DFT results

Formula; Space group; Theory; Result
LaIr; Pnma; DFT (r2SCAN); "N(EF) including spin-orbit coupling 0.32 per eV per atom; cohesive energy with SOC 5.80 eV atom⁻¹"
monoclinic CoGe; -; DFT (r2SCAN); "σ_abs/V for a small spherical nanoparticle in water at λ = 400–700 nm 15 μm²/μm³; σ_abs/V for a small spherical nanoparticle in water at λ = 700–1350 nm 5.1 μm²/μm³"
Au2 K8 O1 Se1; Cmmm, no. 65; DFT (r2SCAN); resistivity–mean free path product along the worst axis 167 ×10⁻¹⁶ Ω m²
Hf1 Rh3 Zr2; Immm, no. 71; DFT (r2SCAN); compression modulus 178 GPa